Simulation summary

## Cd3ZnS3Se (space group P3m1), neutral vacancy on the sulfur sublattice (site 2 of 3), 32-atom cell
HSE06@PBE results
calculated width of the largest electronic gap close to EF: 2.113 eV
calculated gap between the highest occupied and lowest unoccupied levels: 2.113 eV

## In4GaAlN6 (space group P3m1), substitutional sulfur on the nitrogen site (site 4 of 6), 1 in 18
PBEsol results
remark: doubtful
substitution energy E_sub: 0.62 eV

## CoPtSi2 (space group Pmn21), (100) surface, 8.6 Å film
PW91 results
calculated bandgap energy: 0.00 eV

## B33 ZrNi (space group Cmcm)
LDA results
electronic density of states near the Fermi level (within about 0.2 eV): 0.711 states/eV per atom
average Fermi velocity: 3.058 10⁵ m/s

## C, silicon at a substitutional site in a sheet, 1 in 32
HSE06 results
remark: doubtful
ionization potential (IP): 4.52 eV

## (110) ZnTe surface (space group F-43m), 8.5 Å film
LDA results
surface energy σ: 0.43 J/m²
expt.: surface energy 0.56 J/m² ((110) face, fracture energy, fracture experiments)

## (11-20) KScSTe surface (space group R3m), 4.1 Å film
PBE results
average nearest-neighbor distance: 2.731 Å
separation of the film's two opposite outermost atomic planes: 2.927 Å
shortest interatomic distance d_min: 2.438 Å

## SnPtTe4 (space group C2/m)
PBE results
electronic density of states near the Fermi level (within about 0.2 eV): 0.421 states/eV per atom

## (100) HfSiO4 surface (space group P-421m), 4.5 Å film
PBE results
EA: 2.94 eV

## MgZn (space group Pmma)
PBE results
volume per atom: 18.0 Å^3/atom

## PdCoO2 delafossite, neutral vacancy on the cobalt sublattice, 28-atom cell
PBE results
average outward displacement of the defect's nearest neighbors: 0.112 Å
maximum displacement of a host atom from its unrelaxed position: 0.117 Å

## (11-20) PbSiGe2 surface (space group P3m1), 8.3 Å film
PBEsol results
EA: 4.47 eV